First-principles data

Calculations on copper aluminum ditelluride in I-42d with DFT-PBEsol yield an elastic constant C13 of 47.10 GPa, an elastic constant C33 of 79.31 GPa, an elastic constant C44 of 34.14 GPa, a Poisson's ratio (Hill average) of 0.308, a longitudinal speed of sound in a polycrystal of 4.143 km/s and a transverse speed of sound in a polycrystal of 2.181 km/s. With DFT-PBEsol, we obtain for calcite-type scandium borate in R-3c an elastic constant C13 of 113.2 GPa, an elastic constant C33 of 203.3 GPa, an elastic constant C44 of 78.06 GPa, a Poisson's ratio (Hill average) of 0.297, a longitudinal speed of sound in a polycrystal of 8.999 km/s and a transverse speed of sound in a polycrystal of 4.833 km/s. Calculations on Hf2VTiN4 in I4/mmm with DFT-PBEsol (remark: not the ground state) yield an elastic constant C13 of 103.7 GPa, an elastic constant C33 of 632.0 GPa, an elastic constant C44 of 130.6 GPa, a largest spin moment on one atom of 1.028 μB, a Poisson's ratio (Hill average) of 0.238 and a longitudinal speed of sound in a polycrystal of 6.918 km/s. Calculations on Cd3ZnS4 in P-4m2 with DFT-PBEsol yield an elastic constant C13 of 57.99 GPa, an elastic constant C33 of 83.18 GPa, an elastic constant C44 of 28.71 GPa, a Poisson's ratio (Hill average) of 0.360, a longitudinal speed of sound in a polycrystal of 4.421 km/s and a transverse speed of sound in a polycrystal of 2.069 km/s. Calculations on NaSrSb in P-62m with DFT-PBEsol yield an elastic constant C13 of 18.93 GPa, an elastic constant C33 of 66.98 GPa, an elastic constant C44 of 26.34 GPa, a Poisson's ratio (Hill average) of 0.205, a longitudinal speed of sound in a polycrystal of 3.868 km/s and a transverse speed of sound in a polycrystal of 2.355 km/s. With DFT-PBEsol, we obtain for Al4Sb3As in R3m an elastic constant C13 of 31.32 GPa, an elastic constant C33 of 110.7 GPa, an elastic constant C44 of 26.88 GPa, a Poisson's ratio (Hill average) of 0.273, a Vickers hardness (empirical estimate) of 4.591 GPa and a longitudinal speed of sound in a polycrystal of 4.870 km/s. With DFT-PBEsol, we obtain for gamma-titanium aluminide an elastic constant C13 of 91.57 GPa, an elastic constant C33 of 176.1 GPa, an elastic constant C44 of 120.5 GPa, a Drude plasma energy (mean over directions) of 4.913 eV, a Drude plasma energy (in the basal plane) of 5.076 eV and a Drude plasma energy (along c) of 4.572 eV. Calculations on TiW2Al in P4/mmm with DFT-PBEsol yield an elastic constant C13 of 122.8 GPa, an elastic constant C33 of 370.4 GPa, an elastic constant C44 of 79.03 GPa, a Drude plasma energy (mean over directions) of 4.991 eV, a Drude plasma energy (in the basal plane) of 3.494 eV and a Drude plasma energy (along c) of 7.092 eV. With DFT-PBEsol, we obtain for YGa2 in P6/mmm an elastic constant C13 of 46.22 GPa, an elastic constant C33 of 96.88 GPa, an elastic constant C44 of 62.71 GPa, a Poisson's ratio (Hill average) of 0.208, a longitudinal speed of sound in a polycrystal of 5.051 km/s and a transverse speed of sound in a polycrystal of 3.065 km/s. With DFT-PBEsol, we obtain for α-aluminum hydride (at 15 GPa) an elastic constant C13 of 61.11 GPa, an elastic constant C33 of 198.6 GPa, an elastic constant C44 of 85.26 GPa, a Poisson's ratio (Hill average) of 0.206, a longitudinal speed of sound in a polycrystal of 10.06 km/s and a transverse speed of sound in a polycrystal of 6.124 km/s. With DFT-PBEsol, we obtain for CdMgTe2 in R3m an elastic constant C13 of 26.79 GPa, an elastic constant C33 of 61.34 GPa, an elastic constant C44 of 11.00 GPa, a Poisson's ratio (Hill average) of 0.352, a longitudinal speed of sound in a polycrystal of 3.410 km/s and a transverse speed of sound in a polycrystal of 1.629 km/s. Calculations on ScInN2 in P4/mmm with DFT-PBEsol yield an elastic constant C13 of 128.1 GPa, an elastic constant C33 of 309.9 GPa, an elastic constant C44 of 130.1 GPa, a Poisson's ratio (Hill average) of 0.242, a longitudinal speed of sound in a polycrystal of 7.368 km/s and a transverse speed of sound in a polycrystal of 4.295 km/s.